crystal & space group & case & functional & work function Φ [eV] \\
\hline
tetragonal Ta3Mo(101) surface & P4/nmm & film thickness 9.4 Å & LDA & 3.54 \\